{"formula": "Ni5Si2", "sg": "C2/c", "case": "on the lattice of Pd5Si2", "xc": "optPBE-vdW", "density of states within about 0.4 eV of the Fermi level [states/eV per atom]": 0.883}